Simulation summary

r2SCAN+U predicts that BaCuFeF6 in P212121 (remark: the magnetic order is undecided) has a total magnetic moment per atom of 0.00 μ_B/atom.

r2SCAN+rVV10 predicts that Ti(CO3)2 in I-42d has a total magnetic moment per atom of 0.00 μ_B/atom.

r2SCAN+U gives PtCrO2 in R-3m a total magnetic moment per atom of 0.00 μ_B/atom.

r2SCAN+rVV10 predicts that CrIr2O7 in P21 (remark: the magnetic order is undecided) has a total magnetic moment per atom of 0.08 μ_B/atom.